LAK with a full core hole on r2SCAN geometries run on InGaZnO₄ quenched into the amorphous state at 270 K ps⁻¹, O atom (neighbours Zn at 1.84 Å (which has 3 O), In at 2.09 Å (6 O), In at 2.11 Å (6 O); 3.0 Å from the defect) at an O vacancy (charge 0; the missing O was bonded to 1 In, 1 Ga and 2 Zn; nearest metals Ga at 1.7 Å, In at 1.8 Å, Zn at 2.5 Å, Zn at 2.6 Å and Ga at 3.4 Å), 1 eV line broadening, absolute energy scale set by the measured peak of ZnO (remark: such values missed their lab check; a learned potential made the glass) finished: onset of the O K-edge absorption (where the cross-section reaches 0.25 Mb) = 531.37 eV, centroid of the O K-edge absorption (over 528 to 548 eV) = 538.35 eV, peak energy of the O K-edge absorption (1st of 2 peaks) = 533.3 eV, peak energy of the O K-edge absorption (2nd of 2 peaks) = 540.7 eV